Q: What does r2SCAN ΔSCF on r2SCAN+rVV10 geometries give for a surface Co atom (bonded to 7 Si, and to Si of the adsorbate; 0.5 Å below the adsorbate-free surface's top heavy atom; one of 2 alike) beside reacted Si2H6 (split into SiH3 (on Co) and SiH3 (on Co and Si)) on CoSi2(111) (bare, Si-Co-Si termination) (areal coverage of 0.91 per square nanometer) (remark: its lab check passed, but had no case like this; its calibration, in a metal, may not carry over; other products may be lower)?
A: The binding energy of the Co 2p3/2 photoemission line (zero at the Fermi level, calibrated using one measured line) is 778.55 eV.

Task: estimate the r2SCAN ΔSCF on r2SCAN+rVV10 geometries result for a surface Co atom (bonded to 9 Co, and to Cl of the adsorbate; 0.1 Å above the adsorbate-free surface's top heavy atom; one of 6 alike) beside intact adsorbed MoCl5 on bare Co(0001) (coverage 1.19 per nm²) (remark: its lab check passed, but had no case like this; its calibration, in a metal, may not carry over; at best metastable, as a reacted form is lower; about the mean of a spin-split line).
Answer: binding energy of the Co 2p3/2 photoemission line (zero at the Fermi level, calibrated using one measured line) 778.22 eV